{"compound": "orthorhombic ZnGaAsTe", "space_group": "Pmn2_1, No. 31", "method": "DD-r2SCANH with spin-orbit coupling", "excess of the least direct gap over the band gap by DD-r2SCANH [eV]": 0.00}
{"compound": "orthorhombic tritin tetroxide (Sn3O4)", "space_group": "Pbcn, No. 60", "experiment": "Sn3O4 (phase not stated): optical gap = 2.62 eV (hydrothermally grown microspheres)", "method": "r2SCAN+rVV10", "calculated band gap [eV]": 1.96}
{"compound": "cubic Ru2TaSi", "space_group": "Fm-3m, No. 225", "method": "DFT (r2SCAN)", "energy of formation [eV/atom]": -0.52}
{"compound": "I-copper(I) tetrathiomolybdate", "method": "hybrid DFT (HSE06)", "calculated least direct gap [eV]": 2.25, "calculated band gap with spin-orbit coupling [eV]": 1.89}
{"compound": "orthorhombic Sr3MnFeO6", "space_group": "Cmcm, No. 63", "method": "r2SCAN+U", "calculated least direct gap [eV]": 1.41}
{"compound": "monoclinic Na2CdSiO4", "space_group": "Pc, No. 7", "method": "DFT (r2SCAN)", "net moment [μB/atom]": 0.00}
{"compound": "trigonal Nb14C6NTe7Se7", "space_group": "P321, No. 150", "method": "r2SCAN+rVV10", "energy of formation [eV/atom]": -0.79}
{"compound": "NaMg2GaTe4", "space_group": "C2/m", "method": "r2SCAN+rVV10", "density [g/cm³]": 4.05, "energy above competing phases [meV/atom]": 72, "cohesive energy [eV/atom]": 3.02}